DFT results

Crystal; Space group; Functional; Cell volume per atom [Å³/atom]
trigonal Zr₂Sn₂S₇Se; P3m1; PET-OMAD-S+D3(BJ) (machine-learned potential); 21.1